wurtzite cadmium selenide(10-10) surface, 14.9 Å film / LDA / EA 4.95 eV [experiment: CdSe (hexagonal, P63mc): electron affinity 4.95 eV]
InAg₃, thin (10-10)-oriented layer, about 8 Å thick, with Sn for the outermost In / PBEsol / mean nearest-neighbour (NN) spacing 2.827 Å / geometric thickness (center to center of the outermost atoms) 6.010 Å / separation between a replacement atom and the closest atom in the rest of the thin film 2.883 Å
Au2P3 (space group C2/m), Se substituting for P (3-fold site), 1 in 18 / BLYP (remark: doubtful: it includes the strain energy of another functional's geometry) / substitutional energy 1.17 eV
LaAuSn (space group P63mc), Li substituting for Au, under +1.2% of biaxial strain in the (0001) plane, 16.7% Li / PBEsol / D(E) averaged from about 0.4 eV below to about 0.4 eV above E_F 0.236 states/eV per atom